The (201) surface of Ta4WReB4 [P4/m] was studied in r²SCAN, where its γ_surf equals 3.30 J/m2.
Within LDA, the (101̄1) surface plane of thallium scandium hafnium nitride TlScHf₂N₂ [P6₃/mmc, hexagonal] is found to have a γ_surf of 1.84 J/m2.
Within r2SCAN+rVV10, the (11-20) surface of TeS [P3221] is found to have a γ_surf of 0.23 J/m2.
Within r2SCAN+rVV10, the (201̄) surface plane of sodium scandium indium sulfide Na₂ScInS₄ [P2/m, monoclinic] is found to have a γ_surf of 0.72 J/m2.
Within r²SCAN, a strontium tetrafluoroberyllate(001) slab [P2₁/c, monoclinic] is found to have a γ_surf of 0.47 J/m2.
Within r2SCAN+rVV10, the (111) surface plane of thallium zinc chloride TlZn₂Cl₅ [Fd3̄m, cubic] is found to have a γ_surf of 0.21 J/m2.
Within r²SCAN, an ordered GeTe₀.₄S₁.₆(110) slab [P4̄, tetragonal] (remark: perhaps lowered by a distortion) is found to have a γ_surf of 0.20 J/m2.
The (111) surface of BaIrAs2 [Cmcm] was studied in PBEsol, where its γ_surf equals 0.78 J/m2.
a SrLuScGa₂OS₆(112̄2) slab [P312, trigonal] was studied in r2SCAN+rVV10 (remark: perhaps lowered by a distortion), where its γ_surf equals 0.68 J/m2.
The (131) surface plane of lanthanum zirconium nitride LaZr₃N₅ [Cmcm, orthorhombic] was studied in r²SCAN, where its γ_surf equals 1.39 J/m2.
The (110) surface of Ba2PtAu2 [Cmce] was studied in r²SCAN, where its γ_surf equals 0.56 J/m2.
a Na₂BeSiSe₄(101̄) slab [Pc, monoclinic] was studied in r²SCAN, where its γ_surf equals 0.30 J/m2.
Within r2SCAN+rVV10, the (110) surface of Li2PtSn [F-43m] is found to have a γ_surf of 1.07 J/m2.
Within r2SCAN+rVV10, the (151) surface of CaSn2Bi [Cmcm] is found to have a γ_surf of 0.65 J/m2.
The (100) surface of Li7Ag32InF40 [P-4] was studied in r²SCAN, where its γ_surf equals 0.51 J/m2.
Within r²SCAN, a Li₆O₂Te(331) slab [Fd3̄m, cubic] is found to have a γ_surf of 0.70 J/m2.